monoclinic potassium tetrabromozincate (P2_1/m)
functional: the Bethe-Salpeter equation (on r2SCAN's bands)
BSE-calculated electron–hole binding energy of the lowest-lying spin-singlet exciton: 0.796 eV
E(first bright exciton) − E(S_1): 0.000 meV
energy of the first non-dark singlet exciton relative to the lowest singlet: 0.000 meV
total oscillator strength of the first bright excitonic transition: 1.57 per nm³
lowest bright exciton oscillator strength for optimally polarised light: 4.7 per nm³
E(S_1) − E(T_1): 337.6 meV

orthorhombic In2O2(CO3) (Pnma)
functional: HSE06
average volume per atom: 12.4 Å^3/atom

monoclinic lanthanum niobate (P2_1/c)
functional: r2SCAN
calculated density: 5.95 g/cm^3
energy above the convex hull of competing phases: 27 meV atom⁻¹
energy of cohesion: 7.02 eV/atom
lab value: LaNbO4 (monoclinic, C2/c): density = 5.906 g/cm³ (powder, X-ray density, XRD unit cell)

cubic Cu3NbSe2S2 (F-43m)
functional: r2SCAN+rVV10
calculated density: 4.97 g/cm^3
energy above the convex hull of competing phases: 4 meV atom⁻¹
energy of cohesion: 4.47 eV/atom

tetragonal MgNiGa5 (P4/mmm)
functional: r2SCAN
enthalpy of formation: -0.15 eV/atom

rhombohedral Bi2PoTe2 (R-3m)
functional: r2SCAN with spin-orbit coupling
E_inv (r2SCAN, negative for inverted bands): -0.50 eV

RbCdP (P63/mmc)
functional: HSE06
computed direct band gap: 0.89 eV
calculated density: 4.17 g/cm^3
energy above the convex hull of competing phases: -67 meV atom⁻¹

cubic Ac3In (Pm-3m), wavelength: 532, thickness: 10
functional: PBEsol, from the optical spectrum
Drude plasma frequency: 4.26 eV